DFT results

When Cl segregant at the Σ11 (113)[1-10] STGB in fcc Ag (replacing the least crowded silver atom, one solute atom for every 0.70 nm²) is calculated with DFT (r2SCAN) (remark: this method missed its lab check), the segregation energy relative to a substitutional site in bulk Ag (negative = favorable segregation) is -0.11 eV.